Task: estimate the r2SCAN result for substitutional Ti on an Ga site with added H near the amorphous HfO2/amorphous InGaZnO4 interface (2.9 Å into the amorphous InGaZnO4 from interface 1) (remark: one site in one model; this method missed its lab check).
Answer: d(O-H), q = +2 0.988 Å, harmonic O-H stretch wavenumber, charge state +2 3295 cm^-1, anharmonic O-H stretch vibration wavenumber, q = +2 3000 cm^-1, harmonic ν̃(O–D) for defect charge +2 2399 cm^-1 and anharmonic O-D stretch wavenumber at charge state +2 2244 cm^-1

Q: What does r2SCAN give for a hydrogen substitutional on fluorine in β-yttrium fluoride (on the 8d site with 3 Y + 8 F neighbours at a mean 2.55 Å) (remark: may be far off, from a poor partition)?
A: The hydrogen Bader net charge at a total defect charge of +2 is 0.74 e, the hydrogen Bader net charge at a total defect charge of 0 is -0.65 e, the hydrogen Bader net charge at a total defect charge of -1 is -0.71 e, the hydrogen Bader net charge at a total defect charge of -2 is -0.76 e, the hydrogen Bader net charge at a total defect charge of -3 is -0.75 e and the hydrogen Bader net charge at a total defect charge of -4 is -0.88 e.